Computed values

compound; space group; case; functional; remark; result
tetragonal PbTiO3; P4mm; Ru on Pb's site; G0W0@r²SCAN + r²SCAN relaxation energies; "less sure for a partly filled d or f shell; a charge may not be stable; the host's gap is unsure; not converged with the cell's size; not checked against measurements"; (-1/-2) thermodynamic transition level above the valence band edge 2.23 eV
GeSi3; P-4m2; B on Si's site, an ordered alloy, on the 1c site with 4 Si neighbours at a mean 2.36 Å; DD-RSH-CAM + a hydrogenic model with r²SCAN's band mass; this method missed its lab check; "(0/-1) thermodynamic transition level above the valence band edge 0.03 eV; (0/-1) thermodynamic transition level below the conduction band edge 0.87 eV"
4H-silicon carbide; #186; point defect Mo_i, net spin 3 μB at charge +3 and 2 μB at charge +2; HSE06; the spin is unsure; "(+3/+2) thermodynamic transition level above the valence band edge 0.36 eV; (+3/+2) thermodynamic transition level below the conduction band edge 2.78 eV"
diamond cubic silicon; #227; (F_i–Au_Si) defect complex, net spin 2 μB at charge 0 and 1 μB at charge -1; HSE06; "it has rearranged away from the named sites; the spin is unsure"; "(0/-1) thermodynamic transition level above the valence band edge 0.89 eV; (0/-1) thermodynamic transition level below the conduction band edge 0.25 eV"